Ta(CH₃)₃Cl₂···SiH₂ reactant complex on the gas-phase insertion pathway to Ta(SiH₂Cl)(CH₃)₃Cl, in the singlet electronic state; ωB97X-D3(BJ); molar entropy at 298 K and 1 bar referenced to the isolated reactants -163.3 J/(mol K); length of the extra tantalum-hydrogen bond connecting the two reaction partners 1.99 angstrom; Mayer bond index of the additional Ta–H bond joining the two reactants 0.34; Hirshfeld charge of the first reactant fragment 0.10 e
copper dialuminide [I4/mcm, No. 140], free-standing [100] NW (diameter 0.43 nm), 6 atoms/cell, cell formula Al₄Cu₂; DFT (r2SCAN) (remark: this method missed its lab check on elements' work functions; partly reconstructed from the ideal cut); work function Φ 4.44 eV
Hf2Si [I4/mcm], (001) top surface, current in that plane and perpendicular to [100], single crystal with fully diffuse surfaces; r2SCAN + a Boltzmann size-effect model (remark: not checked against measurements; its bulk resistivity comes from a calculation that missed its lab check); thin-film resistivity at 295 K and 5 nm thickness 58.7 uOhm cm; thin-film resistivity at 295 K and 10 nm thickness 47.0 uOhm cm; thin-film resistivity at 295 K and 20 nm thickness 40.5 uOhm cm
BPSG with an atomic ratio B:P:Si = 3:2:14 (modeled as Si₂₈B₆P₄O₇₅), one H2O molecule, at the bottleneck of one simulation cell, in a ring of 6 Si, 3 B, 1 P and 10 O atoms, centered 1.98 Å from the nearest atom of the unperturbed glass, shortest contact H–O 1.77 Å; rev-vdW-DF2 on r2SCAN+rVV10 geometries (remark: not checked against measurements; the glass is a bond-switching model); permeation energy barrier ΔE_perm (top of the easiest pathway through the glass, with the free gas as zero) 0.15 eV; diffusion barrier (highest point on the lowest-barrier path through the glass, relative to the lowest-energy site) 0.69 eV